With DFT-PBEsol, we obtain for orthorhombic BaCaCoNaN (space group Imma) (remark: doubtful: the cell and its end members may not have kept one structure) an energy of mixing from Ba2CoNaN and Ca2CoNaN in the P4/mmm structure of 45.73 meV/atom.